Computed values

At the r2SCAN level, the gadolinium bismuth oxide Gd3Bi2O8 in Cm, no. 8 shows a net magnetic moment μ of 0.0 μ_B/atom.
At the PBEsol level, the niobium molybdenum boride Nb2MoB2 in P4/mbm, no. 127 shows a net magnetic moment μ of 0.0 μ_B/atom.
According to r2SCAN, the zirconium vanadium carbide Zr2V2C3 in C2/m, no. 12 has a net magnetic moment μ of 0.0 μ_B/atom.
According to r2SCAN, SrAs2O6 in P-31m, no. 162 has a net magnetic moment μ of 0.0 μ_B/atom.
According to r2SCAN+rVV10, the strontium bismuth oxide Sr3Bi2O in Cmcm, no. 63 has a net magnetic moment μ of 0.0 μ_B/atom.
At the r2SCAN+rVV10 level, Ca4DyO(BO3)3 in Cm, no. 8 (remark: 4f moments left out) shows a net magnetic moment μ of 0.0 μ_B/atom.
At the r2SCAN level, Sr2ZnAsN in P21/m, no. 11 shows a net magnetic moment μ of 0.0 μ_B/atom.
According to r2SCAN, antifluorite Li2O has a net magnetic moment μ of 0.0 μ_B/atom.
According to r2SCANh, BaCa15Ge16O48 in Cm, no. 8 has a net magnetic moment μ of 0.0 μ_B/atom.
At the r2SCAN level, the thorium boride ThB12 in Fm-3m, no. 225 shows a net magnetic moment μ of 0.0 μ_B/atom.
At the r2SCAN level, Nb3Mo intermetallic in Fm-3m, no. 225 shows a net magnetic moment μ of 0.0 μ_B/atom.
According to r2SCAN+rVV10, Ce4Te3S4 in C2, no. 5 (remark: the magnetic order is undecided) has a net magnetic moment μ of 0.0 μ_B/atom.